r²SCAN molecular dynamics predicts that the recoil ejection of SiO2 from the surface of Si₀.₅Ge₀.₅ (100) (2×1) dimer-reconstructed surface, one H per dimer atom, with 1.6 extra O/nm² (kick along the outward normal to the group SiO2 as a whole with ligands that it shared with its neighbours, which has 1 Si-Si, 1 Si-Ge and 2 O-Si bonds to the surface and whose Si lies 2.70 Å below the highest atom, 1.22 nm² cell at 0 K, one trajectory after a recoil of 13.35 eV) has a PE gain (t = 102.41 fs) of 9.42 eV, a PE gain (t = 127.91 fs) of 9.78 eV, a PE gain (t = 160.91 fs) of 10.42 eV, a PE gain (t = 220.91 fs) of 10.61 eV, a PE gain (t = 222.41 fs) of 10.55 eV and a PE gain (t = 223.91 fs) of 10.49 eV. r²SCAN+rVV10 gives a single Al adatom at an A-type step on Al(111) with Ta in every other edge site (remark: this method missed its lab check on barriers; a lower route may have been missed; a lower site may have been missed; the adatom is metastable, as it's lower once it enters or rearranges the surface; the added element's arrangement is assumed) a migration barrier along the step bottom, by hopping of 0.944 eV. CCSD(T)//ωB97X-D3(BJ) gives the gas-phase addition OsO4 + SiH2Cl2 → OsO3(SiH2ClO)Cl (remark: not checked against measurements; its basis overbinds saddles with such heavy atoms, so the barrier is probably too low) a H(TS) − H(separated reactants) at 298 K on the singlet (S = 0) surface of 106.0 kJ/mol. rev-vdW-DF2 gives the reaction Ni(CH2CHCH2)(Cp)* → Ni(CH2CHCH)(Cp)* + H* on Ni/Si-terminated NiSi(111) precovered with 1.7 CH2CHCH2 per nm² (slab area 1.16 × 10⁻¹⁴ cm² per cell) a TS C···H distance (bond cleavage) of 1.52 Å, an absolute value of the transition-state imaginary frequency, frozen slab of 1277 cm^-1, a Q_ads^TS (Bader, net) of -1.13 e and a zero-point energy correction to the forward activation energy of -0.19 eV. r²SCAN ΔSCF on r²SCAN+rVV10 geometries gives a C atom (bonded to O and 2 C; one of 2 alike) of intact adsorbed acetylacetone (enol) on hydroxylated monoclinic HfO2(001), with 7.6 bridging OH per nm² (coverage 0.95 per nm²) (remark: not checked against measurements; at best metastable, as a reacted form is lower; less sure, as electrons probably drifted into a level that the hole pulls down) a C 1s XPS chemical shift vs. C bonded to O and 2 C in gaseous acetylacetone, C–O 1.25 Å, C–C 1.43–1.50 Å of -0.37 eV and a final-state (screening) part of the C 1s shift (relative to C bonded to O and 2 C in gaseous Hacac, C-O 1.25 Å, C-C 1.43 to 1.50 Å) of -1.26 eV. r²SCAN gives vacancy-mediated Zn diffusion in Pd₂Si (P6̄2m) (replacing palladium, with a palladium-site vacancy as its partner) a QTAIM (Bader) net atomic charge of Zn at the saddle point of 0.51 e, a Zn magnetic moment at the saddle point of 0 Bohr magnetons, a saddle-point relaxation volume of 1.3 Å³, a d_min(Zn-Pd) at the TS of 2.48 Å and a d_min(Zn-Si) at the TS of 2.58 Å. ωB97M-V/SMD//B3LYP-D4 predicts that the aqueous-phase oxidation of SiF₃-SiH₃ (a model cluster for silicon) by ClO⁻ at the Si-Si bond (3 extra explicit H2O, [etchant] = 1 M, multistep oxidation pathway) (remark: this method missed its lab check) has a ΔEel(separated reactants → reactant complex) of -32.9 kJ/mol, a relative electronic energy of the adduct intermediate (separated reactants set to zero) of -96.7 kJ/mol, an electronic energy of the second transition state relative to the separated reactants (2 Si-O bonds form, Si-Si breaks, O-Cl breaks and 2 H transfers) of -31.1 kJ/mol and a product complex (PC) electronic energy relative to infinitely separated reactants of -588.2 kJ/mol. r²SCAN+rVV10 gives wurtzite AlN with O on 6.25% of the anion sites and compensating vacancies on 2.08% of the cation sites ((0001) film at 0% biaxial strain, Al47N45O3 cell, uniform polarization reversal through the layered hexagonal structure) a spontaneous polarisation along c, taken as half the switched charge of 130.8 μC/cm², an average displacement of the anions with respect to the cations of 1.168 Å and a path-averaged effective charge of an anion of -2.89 e. HISS gives a near-interface Ga dangling bond (three N neighbours) with an extra Br, SiO₂ on polar-face GaN (depth 0.7 Å in the GaN, Ga-polar (0001) face against SiO₂, interface 1) (remark: one site in one model; one charge is only metastable; a lower structure may be missing; the passivant doesn't stay bonded at the defect; the defect moves or rebonds away from this site; the same calculation in HSE06 missed its lab check) a (0/-1) charge transition level above the VBM of GaN of 4.12 eV. PBEsol on r²SCAN geometries predicts that dissolved Mn in Os (P63/mmc) (remark: the same calculation in r2SCAN missed its lab check on differences between solutes) has an equilibrium vacancy-mechanism diffusion activation energy Q, measured from its lowest-energy site of 6.52 eV. r²SCAN+rVV10 gives a free-standing (110) film of 10 cation layers cut from rock salt (Fm-3m) AlN (2×2 cell, with 5 H2O taken up on each face per 46 Å² cell) (remark: not checked against measurements) an average net cation charge from Bader analysis in cation layer 1 from the surface, mean of both surfaces of 2.49 e, an average net cation charge from Bader analysis in cation layer 2 from the surface, mean of both surfaces of 2.48 e, an average net cation charge from Bader analysis in cation layer 3 from the surface, mean of both surfaces of 2.47 e, an average net cation charge from Bader analysis in cation layer 4 from the surface, mean of both surfaces of 2.47 e and an average net cation charge from Bader analysis in cation layer 5 from the surface, mean of both surfaces of 2.47 e. rev-vdW-DF2 gives the band of the wag of PH2 bonded to Si (one mode per cell) at the reacting site after the step PH3(g) → PH2* + H* (at the two atoms of one dimer (bare Si and bare Si)) on clean Si₀.₂₅Ge₀.₇₅(001)-(2×1) surface (computational cell 2.5 nm² in area) (remark: the product may have lower forms) a band position (harmonic approximation) of 620 cm^-1. r²SCAN ΔSCF predicts that an O atom (bonded to 1 Zr at 2.02 Å and 3 Ti at 2.09 to 2.11 Å; 3.0 Å from the defect's centre; 1.1 Å outside the electrode's outer plane that the polarization points towards) at interstitial N (1.4 Å outside the electrode's outer plane that the polarization points towards) in a stack of orthorhombic Hf₀.₅Zr₀.₅O₂ sandwiched between two TiN(111) electrodes (remark: atoms' shifts narrowly missed their lab check; one small model of the interface; the stack's own moments are left out; the oxide's binding energies are probably too high) has an O 1s XPS peak position in binding energy (EF = 0, calibrated to one measured peak) of 531.24 eV. PBEsol predicts that an isolated W adatom on Ru(0001) with 25% Sb in the top layer (remark: the same calculation in r2SCAN+rVV10 missed its lab check on metal adatoms; the adatom is metastable, as it's lower once it enters or rearranges the surface; the added element's arrangement is assumed) has an E_ads (vs. isolated atom, negative = bound) of -6.754 eV. RPBE on rescaled r²SCAN geometries gives C in an interstitial position in Mo₃Si (Pm3̄n) (P_CH₄ = P_H₂ = 1 bar, solid solution only, compounds not considered) (remark: not checked against measurements) a log10 of the carbon solubility (atoms per host atom) at 100 °C of -53.7, a log10 of the carbon solubility (atoms per host atom) at 400 °C of -27.1 and a log10 of the carbon solubility (atoms per host atom) at 800 °C of -14.6. r²SCAN predicts that a Ga atom (bonded to 4 O; 3.54 Å from the defect) at an O vacancy (charge +2; the missing O was bonded to 2 In and 1 Ga; nearest metals Ga at 2.1 Å, In at 2.5 Å, In at 2.7 Å, In at 3.1 Å and In at 3.2 Å) in amorphous InGaO_x (In/Ga = 3/1) (remark: such values missed their lab check; a learned potential made the glass) has a quadrupole interaction constant C_Q of the ⁷¹Ga nucleus of 24.3 MHz and an electric field gradient asymmetry parameter of 0.47.